First-principles data

Compound  Symmetry  Case  Theory  Formation enthalpy [eV per atom]  observed
Cu2SeS3  P21  -  r2SCAN+rVV10  -0.2  -
AsTe2  C2/m  -  r2SCAN+rVV10  0.1  -
monoclinic BeAgKF5  C2/c  -  r2SCAN  -2.6  -
monoclinic TlSbSe2  P21/m  -  r2SCAN+rVV10  -0.4  -
cubic ZnMg3Se4  Pm-3m  -  HSEsol  -1.2  -
orthorhombic Mg2GdTlO5  Cmcm  -  r2SCAN  -2.5  -
rhombohedral Co4Si3P  R3  -  r2SCAN  -0.4  -
triclinic GaNiF6  P-1  -  r2SCANh  -2.5  -
trigonal NbSn2Na3N4  P-3m1  -  r2SCAN  -0.5  -
orthorhombic Os8Y3B6  Fmmm  -  r2SCAN  -0.4  -
trigonal Rh2RuHf  P3121  -  r2SCAN  -0.6  -
K2Na4O3  P-3m1  -  r2SCAN+rVV10  -1.2  -
hexagonal NbCuS2  P63mc  -  r2SCAN  -0.9  -
trigonal Nb2CS2  P-3m1  -  PBE  -0.9  -
rhombohedral Ta4UC5  R-3m  -  r2SCAN  -0.7  -
rhombohedral Fe5NiO8  R-3m  -  r2SCAN  -1.6  -
monoclinic Fe5Co4Ge3O16  Pm  -  r2SCAN+U  -1.6  -
Ru7B3  P63mc  -  r2SCAN  -0.1  -
tetragonal TlPtY2  P4/mmm  -  r2SCAN  -0.9  -
hexagonal Os3W7B2C6  P-6m2  spin-restricted  r2SCAN  -0.2  -
tetragonal CaB2C2  I4/mcm  -  r2SCAN  -0.4  -
cubic UNaCs2Br6  Fm-3m  -  r2SCAN+rVV10  -1.9  -
tetragonal Ga2Mn  I4/mmm  -  r2SCAN  0.0  -
cubic hafnium(IV) oxide  -  spin-restricted  r2SCAN+U  -3.8  HfO2 (phase not stated): formation enthalpy -271.1 kcal/mol (298 K)